Computed values

CsNa2VO4 (I-42m) was studied in r²SCAN, where its mean atomic volume equals 16.7 A^3/atom. NbIBr3 (P-1, No. 2) was studied in r2SCAN+D4, where its mean atomic volume equals 31.7 A^3/atom.